DFT results

Hf3O8Sn in P-1, #2
functional: r²SCAN
remark: without LO-TO splitting
ω_max(Γ): 783 cm-1

As3Cd2NSn2 in C2, #5
functional: r²SCAN
D_calc: 5.95 g/cm3
decomposition energy ΔEd (compound minus competing phases): 108 meV atom⁻¹
E_coh per atom: 2.81 eV per atom
density of states at the Fermi level: 0.00 per eV per atom

Sc7Al8TiF48 in R-3
functional: r²SCAN
mean atomic volume: 12.9 Å³ per atom

LiNaSe in Pnma, #62
functional: HSE
calculated min. direct gap: 3.55 eV

N2SiY3 in Pmmn, #59
functional: r2SCAN+rVV10
modulus of rigidity: 72 GPa
Young modulus: 180 GPa

AuRbS2Se in C2/c, #15
functional: r²SCAN
mean atomic volume: 29.2 Å³ per atom

Ni4Ta3(110) slab in I4/mmm, #139
functional: r²SCAN
remark: on (110), C next to Ta, H to Ni and Ta
Ea(CH4* dissociation, r2SCAN): 0.65 eV
kinetic barrier to dissociative adsorption of CH4 gas with the r2SCAN meta-GGA: 0.417 eV
energy of the CH4 dissociation transition state with the r2SCAN functional: 0.42 eV

Li2Mn3O7 in P-1, #2
functional: r2SCAN+U
modulus of rigidity: 57 GPa
Young modulus: 143 GPa

C16O48RhTi7 in P-1, #2
functional: r²SCAN
mean atomic volume: 11.4 Å³ per atom

BaLa2O2(001) slab in I4/mmm, #139
functional: r²SCAN
DFT-r2SCAN adsorption energy of atomic hydrogen: -0.85 eV

yttrium carbodiimide in C2/m, #12, interstitial Ni
functional: r²SCAN
interstitial nickel binding energy: -2.11 eV
relaxation volume Ω_rel of an interstitial nickel atom: 5.6 Å3
change in total magnetization of the cell upon insertion of one Ni atom: 0.00 Bohr magnetons

fcc titanium(100) slab
functional: RPBE
DFT (RPBE) adsorption energy for H*: -0.72 eV
DFT (RPBE) adsorption energy for S*: -3.57 eV
RPBE adsorption energy difference E_ads(H) − E_ads(S): 2.85 eV